Computed values

Q: What does r2SCAN meta-GGA give for orthorhombic Y12Co5Hg (Immm)?
A: The rigidity modulus is 30 GPa and the E is 76 GPa.

Task: estimate the r2SCAN+rVV10 result for CuIn2AsTe2 (Imm2).
Answer: rigidity modulus 22 GPa and E 57 GPa

Task: estimate the r2SCAN meta-GGA result for tetragonal CuBe2GaTe4 (I-4).
Answer: rigidity modulus 35 GPa and E 87 GPa

Task: estimate the r2SCAN+rVV10 result for triclinic Li4Ge5O12 (P-1).
Answer: rigidity modulus 65 GPa and E 159 GPa

Task: estimate the r2SCAN meta-GGA result for cubic Zr4O (Pm-3m).
Answer: rigidity modulus 67 GPa and E 173 GPa

Task: estimate the r2SCAN meta-GGA result for tetragonal Li2Pd2H (P4/mmm).
Answer: rigidity modulus 34 GPa and E 90 GPa

Task: estimate the r2SCAN meta-GGA result for monoclinic Sr3Zn2Sb4 (C2/m).
Answer: rigidity modulus 23 GPa and E 59 GPa

Q: What does r2SCAN meta-GGA give for orthorhombic YAsTe (Pnma)?
A: The rigidity modulus is 46 GPa and the E is 112 GPa.

Q: What does r2SCAN+rVV10 give for monoclinic Ba2TmCl7 (P21/c)?
A: The rigidity modulus is 17 GPa and the E is 43 GPa.

Task: estimate the r2SCAN meta-GGA result for tetragonal MgCdSi2P4 (I-4).
Answer: rigidity modulus 40.2 GPa and E 104 GPa

Q: What does r2SCAN meta-GGA give for tetragonal Ti3CrPt12 (P4/mmm)?
A: The rigidity modulus is 110 GPa and the E is 288 GPa.

Task: estimate the r2SCAN meta-GGA result for orthorhombic YMnB (Cmcm).
Answer: rigidity modulus 58 GPa and E 138 GPa

Q: What does r2SCAN meta-GGA give for tetragonal Zn2SiSe4 (I-4)?
A: The rigidity modulus is 28 GPa and the E is 70 GPa.

Q: What does r2SCAN meta-GGA give for B2 MnNi?
A: The rigidity modulus is 70 GPa and the E is 181 GPa.

Task: estimate the r2SCAN meta-GGA result for rhombohedral CaTi(BO3)2 (R-3).
Answer: rigidity modulus 66 GPa and E 169 GPa

Task: estimate the r2SCAN+rVV10 result for orthorhombic Ge3TeSe2 (Cmc21).
Answer: rigidity modulus 20 GPa and E 48 GPa

Q: What does r2SCAN meta-GGA give for D022 NbAl3?
A: The rigidity modulus is 115 GPa and the E is 270 GPa.

Task: estimate the r2SCAN meta-GGA result for rhombohedral RbBiTe2 (R-3m).
Answer: rigidity modulus 16 GPa and E 40 GPa

Task: estimate the r2SCAN+rVV10 result for monoclinic CuIn3Sb2Te2 (Cm).
Answer: rigidity modulus 21 GPa and E 56 GPa

Task: estimate the r2SCAN meta-GGA result for cubic SrY15Au16 (Fm-3m).
Answer: rigidity modulus 32 GPa and E 87 GPa

Q: What does r2SCAN meta-GGA give for hexagonal KPtAs (P63/mmc)?
A: The rigidity modulus is 18 GPa and the E is 47 GPa.

Task: estimate the r2SCAN meta-GGA result for NaZr4Te2Se6 (C2/m).
Answer: rigidity modulus 15 GPa and E 38 GPa

Task: estimate the r2SCAN meta-GGA result for TiTc2Sb (Fm-3m).
Answer: rigidity modulus 108 GPa and E 281 GPa

Task: estimate the r2SCAN+rVV10 result for monoclinic Zn2Si2As3P (C2).
Answer: rigidity modulus 51 GPa and E 128 GPa

Q: What does r2SCAN meta-GGA give for tetragonal In2AlSb3 (I-4m2)?
A: The rigidity modulus is 25 GPa and the E is 65 GPa.

Task: estimate the r2SCAN meta-GGA result for FeAlGe (I4mm).
Answer: rigidity modulus 84 GPa and E 209 GPa

Q: What does r2SCAN+rVV10 give for trigonal Ca6N3HCl2 (P-3m1)?
A: The rigidity modulus is 44 GPa and the E is 108 GPa.

Task: estimate the r2SCAN+rVV10 result for Ca3As4 (Fdd2).
Answer: rigidity modulus 30 GPa and E 75 GPa

Q: What does r2SCAN meta-GGA give for rhombohedral Hf2Rh3In2 (R-3m)?
A: The rigidity modulus is 59 GPa and the E is 155 GPa.

Q: What does r2SCAN meta-GGA give for Mo3Re2C (P4132)?
A: The rigidity modulus is 47 GPa and the E is 135 GPa.

Q: What does r2SCAN meta-GGA give for monoclinic Th5PSe4 (C2/m)?
A: The rigidity modulus is 34 GPa and the E is 91 GPa.

Task: estimate the r2SCAN meta-GGA result for hexagonal Ca9Ge5 (P63/m).
Answer: rigidity modulus 26 GPa and E 65 GPa